First-principles data

| compound | space group | system | theory | remark | result |
|---|---|---|---|---|---|
| Mg2NbO3 | C2/m | - | r2SCAN meta-GGA | - | ρ_calc 5.274 g/cm3; ⟨dNN⟩ 2.066 Å; lattice constant a 5.227 Å; unit-cell parameter b 9.496 Å; c 2.880 Å; interaxial angle β in the conventional cell 123.4 degrees |
| In2SbTe3 | P-3m1 | - | r²SCAN+rVV10 | - | ρ_calc 6.548 g/cm3; ⟨dNN⟩ 2.930 Å; lattice constant a 4.266 Å; c 23.63 Å; average In-site bond length (6 nearest neighbors) 3.017 Å |
| AgCuHgGeS4 | Ama2 | - | r2SCAN meta-GGA | - | ρ_calc 5.452 g/cm3; ⟨dNN⟩ 2.313 Å; lattice constant a 8.166 Å; unit-cell parameter b 7.900 Å; c 10.82 Å; average S-site bond length (4 nearest neighbors) 2.428 Å |
| Cd2ZnS3 | I4/mmm | - | r2SCAN meta-GGA | - | ρ_calc 5.603 g/cm3; ⟨dNN⟩ 2.589 Å; lattice constant a 3.793 Å; c 15.91 Å; average Zn-site bond length (6 nearest neighbors) 2.636 Å |
| LiYbMn2P2 | P-3m1 | - | r2SCAN meta-GGA | not the ground state; doubtful | ρ_calc 7.112 g/cm3; ⟨dNN⟩ 2.363 Å; lattice constant a 3.849 Å; c 6.404 Å; average Mn-site bond length (7 nearest neighbors) 2.315 Å |
| CoV | Pm-3m | -1% uniaxial strain along [110] | GGA-PBEsol | - | ρ_calc 7.848 g/cm3; ⟨dNN⟩ 2.464 Å; minimum first-shell distance around V 2.464 Å; longest V–X distance (X = first-shell neighbor) 2.479 Å; average lateral strain 0.368 % |
| Ga2Al4As3Bi3 | P3m1 | - | r2SCAN meta-GGA | - | ρ_calc 5.567 g/cm3; ⟨dNN⟩ 2.557 Å; lattice constant a 4.255 Å; c 20.91 Å; average Bi-site bond length (4 nearest neighbors) 2.689 Å |
| W2Ru3IrCo2 | Pmm2 | - | r2SCAN meta-GGA | - | ρ_calc 15.27 g/cm3; ⟨dNN⟩ 2.615 Å; lattice constant a 3.766 Å; unit-cell parameter b 3.783 Å; c 7.486 Å; average W-site bond length (12 nearest neighbors) 2.662 Å |
| Al3Co | Immm | - | r2SCAN meta-GGA | - | ρ_calc 3.852 g/cm3; ⟨dNN⟩ 2.420 Å; lattice constant a 2.620 Å; unit-cell parameter b 3.998 Å; c 11.51 Å; average Al-site bond length (8 nearest neighbors) 2.662 Å |
| Rb2NaNbO4 | I-42m | - | GGA-PBEsol | - | ρ_calc 3.519 g/cm3; ⟨dNN⟩ 2.138 Å; lattice constant a 5.240 Å; c 12.06 Å; average Na-site bond length (4 nearest neighbors) 2.435 Å |
| Fe5CoNi6 | Immm | - | r2SCAN meta-GGA | - | ρ_calc 8.633 g/cm3; ⟨dNN⟩ 2.483 Å; lattice constant a 3.526 Å; unit-cell parameter b 7.094 Å; c 10.62 Å; average Ni-site bond length (12 nearest neighbors) 2.501 Å |
| BeZnSiGeAs4 | P1 | - | HSE06 hybrid DFT | - | ρ_calc 4.771 g/cm3; ⟨dNN⟩ 2.323 Å; lattice constant a 6.706 Å; unit-cell parameter b 6.704 Å; c 12.30 Å |
| KLiMnO2 | C2/m | spins alternating (010) planes | GGA-PBEsol | - | ρ_calc 3.326 g/cm3; ⟨dNN⟩ 2.153 Å |
| Hg3SnSe2Te2 | P4mm | - | r2SCAN meta-GGA | - | ρ_calc 8.675 g/cm3; ⟨dNN⟩ 2.875 Å; lattice constant a 4.203 Å; c 12.29 Å; average Hg-site bond length (6 nearest neighbors) 3.017 Å |
| K3InF6 | I4/m | - | HSE06 hybrid DFT | - | ρ_calc 3.150 g/cm3; ⟨dNN⟩ 2.260 Å; lattice constant a 6.303 Å; c 9.185 Å; average In-site bond length (6 nearest neighbors) 2.079 Å |
| B3N2Sb | Fmm2 | - | r²SCAN+D3(BJ) | - | ρ_calc 3.711 g/cm3; ⟨dNN⟩ 1.582 Å; lattice constant a 2.576 Å; unit-cell parameter b 6.363 Å; c 19.90 Å; average Sb-site bond length (3 nearest neighbors) 2.480 Å |